DFT results

At the r²SCAN+rVV10 level, LiRuGa$_{2}$ (space group Fm$\bar{3}$m) shows a theoretical density of 7.68 g/cm^3, a formation energy ΔE$_{cp}$ relative to the most competing phases of 51 meV/atom, a crystal binding energy relative to isolated atoms of 3.95 eV atom⁻¹ and a density of states at the Fermi level of 0.38 per eV per atom.
According to r2SCAN meta-GGA, Y$_{3}$Ni$_{2}$B$_{2}$N$_{3}$ (space group I4/mmm) has an average volume per atom of 12.0 Å³ per atom.
According to RPBE, the (010) surface of LaNiAl2 (space group Cmcm) has an adsorption energy of atomic nitrogen at the GGA-RPBE level of -1.57 eV.
At the r2SCAN meta-GGA level, Th$_{4}$CuAl$_{7}$H (space group P3m1) (non-spin-polarized) shows a formation energy of -0.48 eV atom⁻¹.